Simulation summary

Within HISS, a (11-20) slab of Sn₂Ge₃Se₂Te₃ (R3m, no. 160) (t_film = 4.2 Å) (remark: doubtful: it includes the strain energy of another functional's geometry) is found to have a surface energy of 0.16 J/m2.

C substituting for O (site 3 of 8) in SiO2 (P1) (1 in 32) was studied in MACE-MPA-0 (machine-learned potential), where its substitution energy equals 7.72 eV.

A neutral H interstitial in InCdGaF6 (P312) (27-atom cell, from the pure elements) was studied in DFT (PBEsol), where its formation energy equals 2.26 eV.

Within DFT (r2SCAN), a (100) slab of GdInO₃ (gadolinium indate) (Pnma, no. 62) (t_film = 8.8 Å) is found to have a calculated band gap of 2.24 eV.